DFT results

Ca3AlO (space group Pm-3m, no. 221), zinc on the calcium site (ZnCa), substituted fraction x = 1/24 by r2SCAN -> density of states N(E) averaged over approximately EF ± 0.4 eV 0.485 states/eV per atom
TaNbCo2 (space group P21/m), (010) surface, 5.9 Å film by r2SCAN -> mean NN distance 2.449 Å, film thickness measured between the outermost atomic centers 4.055 Å, minimum nearest-neighbour distance 2.430 Å
GaB5P6 (space group P1), Ge substituting for B (site 3 of 5), 1 in 10 by r2SCAN -> calculated gap between the highest occupied and lowest unoccupied levels 0.000 eV
double perovskite Sr2AlNbO6, lutetium on the strontium site (LuSr), substituted fraction x = 1/8 by HSE06 (remark: doubtful) -> net spin magnetic moment per cell 1 μB
CaCuAl (space group P31m, no. 157), zinc on the aluminum site (ZnAl), substituted fraction x = 1/9 by HSE06 (remark: doubtful: it includes the strain energy of another functional's geometry) -> substitutional energy 0.3 eV
TaIrZn2 (110) surface (space group F-43m, no. 216), film 10.9 angstroms in thickness by MGGAC -> calculated band gap Eg 0.0 eV
Ag2Cu3 (0001) surface (space group R-3m, no. 166), film 10.7 angstroms in thickness by r2SCAN -> γ_surf 0.8 J/m²
CaAgAl6 (space group P4/mmm, no. 123), neutral aluminum antisite on the calcium site (AlCa), 32-atom supercell, elemental reference states by PET-OMAD-S (machine-learned potential) -> defect formation enthalpy ΔHf 2.4 eV
CuCd2InSe4 (010) surface (space group Cm, no. 8), film 8.4 angstroms in thickness by r2SCAN -> mean NN distance 2.491 Å, film thickness measured between the outermost atomic centers 6.938 Å, minimum nearest-neighbour distance 2.346 Å
Y3Cu4Ge4 (space group Immm, no. 71) by PBEsol -> atomic volume 17 A^3/atom
CaMgAl (space group C2/m, no. 12), neutral aluminum monovacancy (VAl), 36-atom supercell, elemental reference states by vdW-DF-C09 -> defect formation enthalpy ΔHf 1.3 eV
stillwellite-type PbBPO5, neutral interstitial lithium (Li_{i}), 24 atoms per supercell by r2SCAN -> net spin magnetic moment per cell 1 μB, highest spin moment of any atom 0.108 μB
SrSiO3 (space group R-3m, no. 166) by r²SCANh -> calculated band gap Eg 6.4 eV
okayamalite (Ca2B2SiO7), sulfur on the oxygen site (SO) (next to 2 B), substituted fraction x = 1/28 by r²SCAN+rVV10 -> substitutional energy 6.5 eV
Co2Cu2Ag3Al (space group P4mm) by BEEF-vdW -> total magnetic moment per atom 0.2 μ_B/atom
Hf4Ti8BiSb3 (space group Cm, no. 8) by r2SCAN -> E_form -0.4 eV per atom